Calculated properties

1. HF attack on a SiH2F-GeH3 cluster representing SiGe with Si–Ge bond rupture in aqueous medium, 3 additional explicit H₂O, etchant at 1 mol L⁻¹, associative reaction path: DLPNO-CCSD(T)/CBS//B3LYP-D4 plus ωB97M-V/SMD solvation (remark: this method missed its lab check) Gibbs energy change ΔG for forming the prereaction complex from the separated reactants at 25 °C 31.5 kJ/mol, ΔG_TS1 referenced to the separate reactants (Si–F bond making and H transfer, T = 25 °C) 42.4 kJ/mol, ΔG(INT1, adduct) at 25 °C relative to separated reactants 38.0 kJ/mol, G_rel(TS2) at 25 °C (Si–Ge bond rupture, isolated reactants = 0) 78.1 kJ/mol, ΔG of the second intermediate vs. separated reactants (bond broken, new group bound to the center, 25 °C) 56.1 kJ/mol, TS3 Gibbs energy vs. free reactants (2 H transfers, 25 °C) 67.8 kJ/mol